Computed values

With HSE06-D3(BJ)//r2SCAN+rVV10 with a ωB97M-V cluster correction, we obtain for the etch step (*Ge)SiCl3 → *GeCl + SiCl2(g) (SiCl2 leaving) on Ge(111), with one H on each top Ge atom (1.25 nm² cell) (remark: r2SCAN+rVV10 missed its lab check on barriers; the products lie above the transition state; the saddle covers only part of the step) a ΔE‡ of 1.95 eV and a ΔE_overall (maximum of later-state minus earlier-state energy, incl. desorption) of 2.20 eV.

With DFT-HSE06, we obtain for Y on Al's site next to a vacancy of O in alpha-Al2O3 (R-3c) (charge -1, spin 1/2, about C1 symmetry, nucleus: Y with 7 O at 2.12 to 2.99 Å, part of the defect and with the most spin) a Voronoi spin population of the atom of 0.363 electrons, a site-projected net spin of s character (PAW sphere) of 0.007 electrons, a spin-up minus spin-down p occupation in the atom's PAW sphere of 0.073 electrons, a d-projected spin magnetization within the atom's PAW sphere of 0.352 electrons and a f-orbital spin population in the atom's PAW sphere of 0.011 electrons.

Calculations on a defect pair of a La vacancy and a Hf dopant on a La site (V_{La}–Hf_{La}) in hexagonal La2O3 (charge +1, spin 1/2, about C1 symmetry, nucleus: O with 1 O at 1.33 Å and 2 La at 2.63 to 2.79 Å, part of the defect and with the most spin) with r2SCAN on HSE06 geometries (remark: a lower, rearranged state exists) yield a nuclear quadrupole coupling constant of ¹⁷O of 16.3 MHz and a Voronoi spin population of the atom of 0.531 electrons.

With DD-r2SCAN, we obtain for a Cu dopant on a Hf site (Cu_{Hf}) in zircon-type HfSiO4 (total magnetic moment 3 μB for q = 0 and 2 μB for q = -1) (remark: the same atoms are lower as another defect; the spin is unsure) a (0/-) thermodynamic transition level above the valence band edge of 1.67 eV and a (0/-) thermodynamic transition level below the conduction band edge of 6.91 eV.

With RPBE//r2SCAN+rVV10, we obtain for the reaction Ba* + 2 F* + TMEDA(g) → Ba vacancy + BaF2(TMEDA)(g) (TMEDA = tetramethylethylenediamine) at a top Ba atom (originally bonded to 7 F) on BaF2 (111) surface (A = 1.48 nm² per surface cell) (remark: not checked against measurements) an energy change of the overall reaction per etched atom of 3.65 eV.

Calculations on the reaction Al-O + H2S → Al-SH + H-O of one molecule with one Al-O bond in LaAlO3 with an amorphous structure (for cleavage of an individual 1.73 Å Al–O bond chosen for a low-lying transition state, target Al bearing 4 O, departing O shared by 2 Al and 1 La at 114° and 138° to that bond) with transition-state theory on r2SCAN+rVV10 (remark: not checked against measurements; a learned potential made the glass; other bonds change too; the search is unsure in glasses with a metal; the attacked bond doesn't fully break; includes a lasting rearrangement of the glass; no tunnelling or back reaction) yield a log10(r/s⁻¹) for the per-bond rate r at 400 °C and an equilibrium gas pressure of 1 bar of -4.0 and a log10(r/s⁻¹) for the per-bond rate r at 900 °C and an equilibrium gas pressure of 1 bar of -0.2.

With r2SCAN on r2SCAN+rVV10 geometries, we obtain for an N atom (in N2; bonded to N, and to Cu of the surface) of reacted N2O (split into N2 (on Cu) and O (on Cu)) on clean Cu(100) surface (0.99 nm⁻² coverage) (remark: other products may be lower) an initial-state Bader charge of N (no core hole) of -0.35 e, a Bader charge on N in the core-hole state, including the charge of the hole of -0.79 e and a Bader electrons gained by the adsorbate upon core-hole creation (overestimates the charge transfer) of 0.98.

With PBEsol on HSE06 geometries, we obtain for interstitial H (charge 0; spin moment 1 μB; 0.6 Å into the amorphous SiO2 from the interface; nearest its centre are H at 0.0 Å, Si at 1.5 Å and O at 2.5 Å) in a stack of SiO2 on strained Si0.75Ge0.25(001) lattice-matched in plane to Si (remark: atoms' shifts narrowly missed their lab check; one small model of the interface; the alloy is an ordered stand-in; includes a wider rearrangement of the stack) a defect-induced initial-state Si 2p core-level shift for one atom 1.5 Å from the defect center of -0.18 eV, an initial-state contribution to the defect-induced O 1s binding-energy shift ΔE_B of an individual atom 2.5 Å from the defect center (algebraically lower of 2 distinct shifts at that distance) of 0.02 eV, a defect-induced O 1s core-level binding energy shift (initial-state approximation, single atom at 2.5 Å from the defect centre, higher-valued of 2 groups there) of 0.42 eV, a defect-induced initial-state O 1s core-level shift for one atom 2.7 Å from the defect center of 0.05 eV, an initial-state contribution to the defect-induced O 1s binding-energy shift ΔE_B of an individual atom 2.8 Å from the defect center (algebraically lower of 2 distinct shifts at that distance) of 0.06 eV and a defect-induced O 1s core-level binding energy shift (initial-state approximation, single atom at 2.8 Å from the defect centre, higher-valued of 2 groups there) of 0.12 eV.

Calculations on the HF2⁻-induced splitting of the Si–N bond of the water-solvated silicon nitride cluster Si(NH2)3-NH2 (1 further explicit water, etchant at 1 mol/L, associative path) with r2SCAN-D4/SMD//B3LYP-D4 (remark: this method missed its lab check; with so few waters the separated reactants lie too high, so the etchant seems too reactive) yield a ΔG(separated reactants → reactant complex) at 25 °C of 19.6 kJ mol⁻¹, a ΔG of TS1 for Si-F bond formation at 25 °C with respect to the separate reactants of 51.6 kJ mol⁻¹, a Gibbs free energy change for forming the intermediate adduct from the separated reactants at 25 °C of -11.6 kJ mol⁻¹, a Gibbs energy of the Si–N cleavage transition state (TS2) at 25 °C measured from the reactants at infinite separation of 13.7 kJ mol⁻¹ and a Gibbs energy ΔG of the post-reactive complex relative to the reactants at infinite separation (25 °C) of -43.2 kJ mol⁻¹.

Calculations on Rh migration by the vacancy mechanism in TaC (Fm-3m) (on C's site, paired with a vacancy of C) with RPBE on r2SCAN geometries (remark: the same calculation in r2SCAN missed its lab check) yield an extrinsic diffusion activation energy (fixed vacancy concentration) of 2.69 eV.

Calculations on an In atom (bonded to 6 O; 2.41 Å from the defect) at an O vacancy (charge +2; the missing O was bonded to 3 In and 1 Zn; nearest metals In at 2.1 Å, In at 2.4 Å, In at 2.7 Å, Zn at 2.8 Å and Zn at 3.4 Å) in amorphous In-Ga-Zn-O (In:Ga:Zn = 2:1:3) with DFT-r2SCAN (remark: such values missed their lab check, which had only other elements; a learned potential made the glass; includes a lasting rearrangement of the glass) yield a ¹¹⁵In quadrupolar coupling constant C_Q of -166 MHz and an asymmetry parameter of the nuclear quadrupole interaction of 0.61.

With DFT-r2SCAN, we obtain for the θ-CuAl2 (112)[1-10] symmetric tilt grain boundary with Ta replacing Cu (with 1.21 solute atoms per square nanometre) (remark: may include another fault beside the boundary; a lower structure may exist) a d_min(Ta-Cu) of 2.63 Å, a d_min(Ta-Al) of 2.63 Å and a solute-induced expansion normal to the boundary (relative to the clean boundary) of 0.09 Å.

Calculations on an m-Hf0.5Zr0.5O2 (-111) slab in vacuum (P21/c, 6 cation layers) (Hf and Zr in alternate planes, with 2 H2O taken up on each face, doped with 1 Ge for Hf per 44 Å² cell, dopants in the middle layers) with r2SCAN+rVV10 (remark: not checked against measurements) yield an average ECN of Ge of 5.6, an average Ge bond length of 1.925 Å, an average q_Bader(Ge) of 2.50 e and an average change in the vectors between bonded atoms far from any dopant of 0.04 Å.

With r2SCAN+rVV10 with HSE06 band edges, we obtain for Be on Mg's site in Mg3CdTe4 (P-43m) (an ordered alloy, with the pure elements as reservoirs) (remark: not checked against measurements) a formation energy with the Fermi level at midgap of 1.47 eV and an equilibrium charge state for a mid-gap Fermi level of 0.00 e.

With r2SCAN with HSE06 band edges, we obtain for a Ni interstitial (Ni_{i}) in cubic Dy2O3 (chemical potentials referenced to the elemental phases) (remark: a lower state may be missing; the guest's 4f shell is frozen; not checked against measurements) a formation energy with the Fermi level at midgap of 2.27 eV and an equilibrium charge state for a mid-gap Fermi level of 2 e.

With ωB97M-V/C-PCM//B3LYP-D4 with no outer waters, we obtain for the aqueous half-reaction [SnCl2(OH)2(H2O)2] + 2 H⁺ + 2 e⁻ ⇌ [SnCl2(H2O)] + 3 H2O (remark: the same calculation in ωB97M-V/SMD missed its lab check) a standard-state reduction potential referenced to SHE of 0.42 V.

Calculations on an O atom (bonded to 1 In, 2 Ga and 1 Zn; to 1 In, 1 Ga and 1 Zn without the defect; 3.33 Å from the defect) at interstitial H (charge -1; as a hydroxyl; nearest metals Ga at 2.3 Å, Ga at 2.3 Å, Zn at 2.8 Å, Zn at 3.0 Å and In at 3.0 Å) in amorphous In-Ga-Zn oxide (In:Ga:Zn = 1:2:1) with LAK on r2SCAN geometries (remark: such values missed their lab check; a learned potential made the glass; metals trap two of the electrons, and in HSE06 such forms are almost never as stable as charge +1; includes a lasting rearrangement of the glass) yield a nuclear quadrupole coupling constant C_Q of ¹⁷O of 1.31 MHz.

Calculations on the gas-phase dissociative electron attachment e⁻ + Zr(NMe2)3(SMe) → Zr(NMe2)3⁻ + SMe with B2GP-PLYP-D3(BJ)//ωB97X-D3(BJ) (remark: not checked against measurements) yield an E_th (thermochemical, 0 K) of 3.74 eV.

With DFT-r2SCAN, we obtain for vacancy-mediated K diffusion in Zr (P63/mmc) (occupying the Zr lattice site, associated with a missing Zr atom) (remark: this method missed its lab check on differences between solutes) an intrinsic diffusion activation energy (equilibrium vacancies) of 2.67 eV and an extrinsic diffusion activation energy (fixed vacancy concentration) of 0.37 eV.

Calculations on a Pt dopant on a Mg site (Pt_{Mg}) in magnesium oxide (MgO) (defect charge of -2) with DFT-r2SCAN yield a mean Bader charge on 2 Mg atoms at 3.2 Å from the defect centre of 1.66 e and a mean Bader charge on 2 Mg atoms at 4.4 Å from the defect centre of 1.66 e.

With DD-r2SCAN, we obtain for a N interstitial (N_{i}) in aluminum nitride (AlN) (total magnetic moment 0 μB for q = +3 and 1 μB for q = +2) (remark: such values missed their lab check) a lattice relaxation energy in charge state +3, starting from the relaxed structure of charge state +2 of 1.18 eV, a S (q = +3, from the q = +2 geometry) of 15, an effective vibrational energy ħΩ of the charge +3 state along the +3/+2 configuration coordinate of 76 meV, a lattice relaxation energy in charge state +2, starting from the relaxed structure of charge state +3 of 1.79 eV, a S (q = +2, from the q = +3 geometry) of 19 and an effective vibrational energy ħΩ of the charge +2 state along the +3/+2 configuration coordinate of 91 meV.

Calculations on a Co dopant on a B site (Co_{B}) in c-BN (charge -1, spin 3/2, about Td symmetry, nucleus: N with 4 B at 1.54 to 1.57 Å, 3.98 Å from the atom with the most spin, mean of 12 alike) with DFT-HSE06 yield a ¹⁴N Fermi contact hyperfine constant of 1.06 MHz, an axial part b of the ¹⁴N hyperfine interaction (A∥ = a_iso + 2b) of 0.19 MHz, an e²Qq/h (¹⁴N) of -0.48 MHz, a nuclear quadrupole coupling asymmetry η of 0.03, a Voronoi spin population of the atom of 0.006 electrons and a site-projected net spin of s character (PAW sphere) of 0.001 electrons.

Calculations on gaseous AlH3(SMe2) (name: (dimethyl sulfide)trihydridoaluminium) with binary-encounter-Bethe (BEB) theory on G0W0 levels//ωB97X-D3(BJ) (remark: not checked against measurements) yield a total electron-impact ionization cross section at 12 eV of 0.864 Å², a total electron-impact ionization cross section at 15 eV of 2.73 Å², a total electron-impact ionization cross section at 20 eV of 6.34 Å², a total electron-impact ionization cross section at 30 eV of 11.1 Å², a total electron-impact ionization cross section at 50 eV of 14.2 Å² and a total electron-impact ionization cross section at 70 eV of 14.5 Å².

With LDA on r2SCAN+rVV10 geometries, we obtain for a freestanding (010)-oriented Hf0.5Zr0.5O2 thin film 6 cation layers thick, cut from the ferroelectric orthorhombic Pca2_1 phase (polar axis along c, alternating Hf and Zr planes, 3 H2O adsorbed per 27 Å² surface cell on each side) (remark: the same calculation in r2SCAN+rVV10 missed its lab check; the bare film is only metastable) a ΔE per adsorbed H2O with respect to the clean film (negative when adsorption is favored) of -1.697 eV.

With B3LYP-D4/C-PCM, we obtain for the third intermediate in the aqueous cleavage of the Si-N bond of Si(NHSiH3)(NH2)2-NHSiH3 (a cluster model of silicon nitride) by H3PO4 with H3O⁺ (3 further explicit waters, etchant at 1 mol/L, its parts already together, associative path; at this point: adduct) a d(Si–N) for the bond to the leaving group of 1.968 Å, a new-bond length d(Si–O) of 1.694 Å and a ∠(new ligand–central atom–leaving group) of 87 degrees.

Calculations on Nb in place of one Ti atom 3.1 Å below the Si/Ti-terminated TiSi(210) surface (axes b < c < a) with r2SCAN+rVV10 on rescaled rev-vdW-DF2 geometries (remark: the same calculation in rev-vdW-DF2 missed its lab check on pure metals) yield a substitution energy of Nb for Ti relative to bulk Nb and bulk Ti of 0.12 eV and a segregation energy E_seg with respect to the same type of site at a depth of 5.1 Å (negative if this site is favoured) of -0.09 eV.

Calculations on an O atom (bonded to 1 Ga and 2 Zn at 1.83 to 1.96 Å) in amorphous In-Ga-Zn-O (In:Ga:Zn = 1:3:6) (sample 6, generated by quenching, no defect introduced) with DFT-r2SCAN (remark: such values missed their lab check; a learned potential made the glass) yield a nuclear quadrupole coupling constant C_Q of ¹⁷O of 3.37 MHz and an asymmetry parameter of the nuclear quadrupole interaction of 0.64.

Calculations on a defect pair of a N vacancy and a S dopant on a N site (V_{N}–S_{N}) in gallium nitride (GaN) (total magnetic moment 0 μB for q = +2 and 1 μB for q = +1) with HISS (remark: the pair isn't bound at some charges; such values missed their lab check) yield a lattice relaxation energy in charge state +2, starting from the relaxed structure of charge state +1 of 0.85 eV, a S (q = +2, from the q = +1 geometry) of 32, an effective vibrational energy ħΩ of the charge +2 state along the +2/+1 configuration coordinate of 24 meV, a lattice relaxation energy in charge state +1, starting from the relaxed structure of charge state +2 of 0.81 eV, a S (q = +1, from the q = +2 geometry) of 29 and an effective vibrational energy ħΩ of the charge +1 state along the +2/+1 configuration coordinate of 24 meV.

Calculations on a single Cr adatom on clean NiSi(010) (Pnma setting with b as the shortest axis) with RPBE (remark: the same calculation in r2SCAN+rVV10 missed its lab check on metal adatoms; the adatom is metastable, as it's lower once it enters or rearranges the surface; the thin slab distorts; the surface is metastable, as it has a lower form) yield an adatom adsorption energy E_ads (gas-phase atom as zero, negative if bound) of -3.296 eV.

Calculations on a surface C atom (bonded to H and 2 Si, and to O of the adsorbate; 0.3 Å above the adsorbate-free surface's top heavy atom) beside adsorbed atomic O on 4H-SiC(000-1) slab with one H atom bonded to each top-layer C atom (1.02 nm⁻² coverage) with HSE06 ΔSCF on r2SCAN+rVV10 geometries (remark: at best metastable, as a reacted form is lower; a bond of the surface opens) yield a C 1s core ionization energy (relative to the vacuum level of the surface with no adsorbate, calibrated using one experimental peak) of 287.93 eV and a ΔE_B(C 1s) relative to the substrate line of 1.97 eV.

With HSE06 on r2SCAN+rVV10 geometries, we obtain for polar orthorhombic (Pca21) ZrO2 with Pr on 6.25% of the cation sites and compensating vacancies on 1.56% of the O sites (zero stress, single Zr30Pr2O63 SQS cell, homogeneous polarization switching with polar and spacer layers interchanged) (remark: 4f levels left out) a calculated E_gap (at the transition state) of 5.03 eV.

Calculations on a single Co adatom on Mn-substituted Mo(110) (Mn in 1/4 of the top layer) with DFT-PBEsol (remark: the added element's arrangement is assumed) yield a shortest distance to an Mn atom at the most stable adsorption site of 2.18 Å, an adsorption height at the most stable site, measured from the clean surface's topmost atom of 1.45 Å, a Bader partial charge at the energetically preferred site of -0.34 e and a magnitude of the adatom's Hirshfeld magnetic moment (spin only) at the lowest-energy site of 1.27 μB.